With r²SCAN with HSE06 band edges, we obtain for F_O in triclinic ordered Hf₀.₈₇₅Zr₀.₁₂₅O₂ (space group P1) (1a site (0.19, 0.55, 0.4), most favorable growth conditions for the defect) a defect formation energy with EF halfway between the VBM and CBM of -1.33 eV.

With r²SCAN+rVV10, we obtain for hexagonal niobium diselenide (space group P6̄m2) (layer: kind 1 of 3) an exfoliation energy per unit area of 23.7 meV/Å^2, an E_exfoliation of 83 meV atom⁻¹, an exfoliation energy relative to a lower-energy bulk stacking of 24.2 meV/Å^2 and an ionisation energy of the monolayer of 5.61 eV.

Calculations on a (101) slab of tetragonal TiAu₂ intermetallic (space group I4/mmm) (terminated by a half-occupied layer of Au, with Au beneath and, on the other side, terminated by a half-occupied layer of Au, with Ti beneath) with r2SCAN yield an average surface energy of 1.87 J/m² and an average of the principal surface stresses (mean of both faces, tension positive) of 1.1 N/m.

Calculations on V_Se in tetragonal copper beryllium tin selenide Cu₂BeSnSe₄ (space group I4̄) (growth conditions giving the lowest defect formation energy) with r²SCAN with HSE06 band edges (remark: further charges may be stable) yield a defect formation energy with EF halfway between the VBM and CBM of 1.28 eV.

With r2SCAN, we obtain for a (211) slab of tetragonal Th₂Ga intermetallic (space group I4/mcm) (Ga-terminated, with Th beneath) a γ_surf of 1.2 J/m².

With r2SCAN, we obtain for a (032) slab of triclinic copper tin fluoride CuSnF₆ (space group P1̄) (terminated by 3 F, with CuSn beneath, from the bulk band edges) an E_vac − E_CBM of 7.1 eV.

With r²SCAN+U, we obtain for a (011̄) slab of triclinic Mo1 O5 S1 (space group P1̄) (S-terminated, with O beneath) a displacement of surface sulfur atoms away from the middle of the slab of 0.03 Å.

With HSE06, we obtain for Si on Al's site next to a vacancy of N in wurtzite AlN (space group P63mc) (remark: Si_Al–v_N(+4) may not be converged) a (+4/+2) CTL above the VBM of 0.53 eV and a (+4/+2) CTL below the CBM of 5.07 eV.